1. clean Rh(111), surface Rh atom (bonded to 9 Rh, and to P of the adsorbate; 0.1 Å above the adsorbate-free surface's top heavy atom) beside intact adsorbed PCl3, at a coverage of 1.01/nm²: r2SCAN on r2SCAN+rVV10 geometries (remark: at best metastable, as a reacted form is lower) Q_Bader of Rh (ground state) -0.18 e, QTAIM charge of Rh in the presence of the core hole, including the hole's charge -0.27 e
2. Mg_2/Si(100)-p(2×2), clean, asymmetric dimers, prior to any reaction with the substrate: DFT-PBEsol (remark: the same calculation in r2SCAN+rVV10 missed its lab check) energy of the heaped or upright form relative to the flat-lying form 1.35 eV
3. amorphous oxide with a metal composition of In:Ga:Zn = 1:3:2, Ga atom (bonded to 4 O; 3.91 Å from the defect) at interstitial H (charge -1; as H on metal; nearest metals Zn at 1.8 Å, In at 2.0 Å, Zn at 2.0 Å, Ga at 3.1 Å and Zn at 3.6 Å): LAK on r2SCAN geometries (remark: such values missed their lab check; a learned potential made the glass; usually not the lowest form at this charge; includes a lasting rearrangement of the glass) ⁷¹Ga QCC (C_Q) 16.9 MHz
4. c-indium oxide, O-site F adjacent to a vacant In site, In site type: 6 × O at mean 2.19 Å, spin polarization 1 μB at q = -1 and 0 μB at q = -2: HSE06 + one-dimensional multiphonon theory (remark: one charge is never the lowest (negative U); the host also self-traps holes; from an extrapolated curve; other routes probably dominate; such values missed their lab check badly, and real capture can be far faster) hole capture cross section by direct multiphonon emission at 300 K for the defect in charge state -2 2.8e-15 cm², hole capture cross section by direct multiphonon emission at 150 K for the defect in charge state -2 2.1e-15 cm², hole capture cross section by direct multiphonon emission at 450 K for the defect in charge state -2 4.6e-15 cm², hole capture coefficient Cp at 300 K by direct multiphonon capture, initial charge state -2 1.4e-08 cm³/s, Ea(σp) near 300 K, q = -2 before capture 0.03 eV
5. aqueous Cd(OH)(H2O)2-SH + OH⁻ reaction (Cd–S cleavage, CdS cluster model), 3 more waters included explicitly, 1 mol dm⁻³ etchant, proceeds by hydrolysis: r2SCAN-D4/SMD//B3LYP-D4 (remark: this method missed its lab check; the change with temperature is unreliable; the metal has fewer neighbors than in many solids, so may react far more easily than its film; the metal may hold too few waters; ωB97M-V's barriers on metals are below measured ones) log10 of the Eyring rate constant per bond (s⁻¹) at 80 °C and 1 M etchant 3.8
6. Zn2SnO4 (P4122) with Ta on 25% of the Sn sites (3.1×10²¹ cm⁻³), periodic array of neutral dopants, at the undoped r2SCAN lattice, no spin-orbit coupling: LAK on r2SCAN geometries (remark: the same calculation in HSE06 missed its lab check) theoretical band gap change of the undoped host at the same electron concentration in a jellium background -0.020 eV, increase in the optical gap ΔEg,opt (undoped host, equal electron density in jellium) 1.897 eV, optical effective mass for the same electron doping modelled by a uniform neutralising background instead of dopants 0.571 m₀, bare plasma energy of the jellium-doped host at the same electron density 2.73 eV
7. tungsten replacing one titanium atom 4.2 Å below the silicon-terminated (021) face of C49-TiSi2, axes a < c < b: rev-vdW-DF2 (remark: this method missed its lab check on pure metals; the real surface would probably be partly covered by its own adatoms) E_f(W_Ti) with respect to solid W and Ti 1.44 eV, segregation energy relative to the equivalent site 4.5 Å below the surface (negative if this site is favored) -0.11 eV
8. monoclinic HfO2 [P21/c], W on Hf's site next to a vacancy of O, on the O site with 3 Hf neighbours at a mean 2.08 Å, net spin 3 μB at charge -1 and 2 μB at charge -2: HISS (remark: the spin is unsure; the host also self-traps holes; such values missed their lab check) emission FWHM at 0 K for hole capture in charge state -2 0.49 eV